Computed values

Crystal  Space group  Theory  Remark  E$_f$ [eV per atom]
Re$_2$S$_2$TeSe  Imm2  r2SCAN  -  -0.51
Hf$_2$H$_4$Se$_3$S  Cm  r²SCAN+D3(BJ)-ATM  -  -0.96
BaSrPtGe  R3m  OFR2  -  -0.74
BaO4Br2  Ccce  r²SCAN+D3(BJ)-ATM  -  -0.94
ZnGa$_2$Se$_2$S$_2$  C2  HSE06  -  -0.81
La2ZrScGe2  Immm  PET-OMat-S (machine-learned potential)  -  -0.66
MgCd$_2$ZnSe$_4$  Pmm2  PBEsol  -  -0.75
Ga$_2$Al$_2$AsSb$_3$  R3m  LDA  doubtful: it includes the strain energy of another functional's geometry  -0.15